Calculated properties

CdCuYP2 in P3m1; r2SCAN; crystallographic density D_x 5.46 g/cm3; formation energy ΔE_cp relative to the most competing phases 14 meV/atom; cohesive energy E_c 3.99 eV/atom; density of states at the Fermi level 0.02 per eV per atom
SnCd3Rh4 in Im-3m; r2SCAN; crystallographic density D_x 11.09 g/cm3; formation energy ΔE_cp relative to the most competing phases 15 meV/atom; cohesive energy E_c 3.82 eV/atom; density of states at the Fermi level 0.40 per eV per atom
ThPtSb in F-43m; r2SCAN; crystallographic density D_x 11.51 g/cm3; formation energy ΔE_cp relative to the most competing phases 183 meV/atom; cohesive energy E_c 5.82 eV/atom; density of states at the Fermi level 1.21 per eV per atom
PdCsH4 in Cmcm; r²SCAN+rVV10; crystallographic density D_x 4.16 g/cm3; formation energy ΔE_cp relative to the most competing phases 93 meV/atom; cohesive energy E_c 2.57 eV/atom; density of states at the Fermi level 0.05 per eV per atom
CsCl-type TlI in Pm-3m; r²SCAN+rVV10; crystallographic density D_x 7.50 g/cm3; formation energy ΔE_cp relative to the most competing phases 9 meV/atom; cohesive energy E_c 2.62 eV/atom; vs lab value: density = 7.37 g/cm³ (high-temperature cubic, powder, 293 K, X-ray density, X-ray diffraction), cohesive energy = 98.9 kcal/mol (CsCl type)
Mg3CuHg5 in I4mm; r2SCAN; crystallographic density D_x 10.58 g/cm3; formation energy ΔE_cp relative to the most competing phases 58 meV/atom; cohesive energy E_c 1.35 eV/atom; density of states at the Fermi level 0.32 per eV per atom
TcO3F (technetium trioxide fluoride) in P2_1/c; r²SCAN+rVV10; crystallographic density D_x 4.29 g/cm3; formation energy ΔE_cp relative to the most competing phases -12 meV/atom; cohesive energy E_c 4.83 eV/atom
xenotime yttrium(III) phosphate; r2SCAN; crystallographic density D_x 4.25 g/cm3; formation energy ΔE_cp relative to the most competing phases -193 meV/atom; cohesive energy E_c 6.45 eV/atom; vs lab value: density = 4.25 g/cm³ (xenotime)
ZnBaTe2O7 in Ama2; r2SCAN; crystallographic density D_x 6.04 g/cm3; formation energy ΔE_cp relative to the most competing phases -16 meV/atom; cohesive energy E_c 4.24 eV/atom
alpha-strontium carbodiimide; r2SCAN; crystallographic density D_x 3.18 g/cm3; formation energy ΔE_cp relative to the most competing phases -416 meV/atom; cohesive energy E_c 5.73 eV/atom
RaTl2Bi2Se2 in R-3m; r²SCAN+rVV10; crystallographic density D_x 8.19 g/cm3; formation energy ΔE_cp relative to the most competing phases 27 meV/atom; cohesive energy E_c 3.21 eV/atom; density of states at the Fermi level 0.01 per eV per atom
HgRaO2 in R-3m; r²SCAN+rVV10; crystallographic density D_x 7.55 g/cm3; formation energy ΔE_cp relative to the most competing phases -159 meV/atom; cohesive energy E_c 3.72 eV/atom
MnSiP in Aea2; r2SCAN; crystallographic density D_x 5.22 g/cm3; formation energy ΔE_cp relative to the most competing phases 142 meV/atom; cohesive energy E_c 3.99 eV/atom
In2CaNaSe4 in I-4m2; r²SCAN+rVV10; crystallographic density D_x 5.22 g/cm3; formation energy ΔE_cp relative to the most competing phases 78 meV/atom; cohesive energy E_c 3.61 eV/atom; density of states at the Fermi level 0.20 per eV per atom
hexagonal gallium monotelluride in P6_3/mmc; r²SCAN+D4; crystallographic density D_x 5.34 g/cm3; formation energy ΔE_cp relative to the most competing phases -85 meV/atom; vs lab value: GaTe (monoclinic, C2/m): density = 5.44 g/cm³
Pt2TlSe3 in R-3m; r²SCAN+rVV10; crystallographic density D_x 9.68 g/cm3; formation energy ΔE_cp relative to the most competing phases 11 meV/atom; cohesive energy E_c 4.27 eV/atom
Sr7NiGe in P-6m2; PBEsol; crystallographic density D_x 3.23 g/cm3; density of states at the Fermi level 1.09 per eV per atom
ordered Ba0.5Sr0.5MgS2 in Cm; r2SCAN; crystallographic density D_x 3.31 g/cm3; formation energy ΔE_cp relative to the most competing phases 51 meV/atom; cohesive energy E_c 4.39 eV/atom
Hg4Pt in Im-3m; r2SCAN; crystallographic density D_x 13.36 g/cm3; formation energy ΔE_cp relative to the most competing phases -88 meV/atom; cohesive energy E_c 1.66 eV/atom; density of states at the Fermi level 0.21 per eV per atom
NO2Br in Pmmn; r²SCAN+D4; crystallographic density D_x 2.60 g/cm3; formation energy ΔE_cp relative to the most competing phases 79 meV/atom
Pd12BaB4 in Im-3; r2SCAN; crystallographic density D_x 9.59 g/cm3; formation energy ΔE_cp relative to the most competing phases 147 meV/atom; cohesive energy E_c 4.68 eV/atom; density of states at the Fermi level 0.30 per eV per atom
KB2F7 in C2; r²SCAN+rVV10; crystallographic density D_x 2.39 g/cm3; formation energy ΔE_cp relative to the most competing phases 21 meV/atom; cohesive energy E_c 5.13 eV/atom
Sc5Tl3 in I4/mcm; r2SCAN; crystallographic density D_x 7.34 g/cm3; formation energy ΔE_cp relative to the most competing phases 44 meV/atom; cohesive energy E_c 3.63 eV/atom; density of states at the Fermi level 0.83 per eV per atom
Zr2BiKO6 in R3; r2SCAN; crystallographic density D_x 6.08 g/cm3; formation energy ΔE_cp relative to the most competing phases 11 meV/atom; cohesive energy E_c 5.99 eV/atom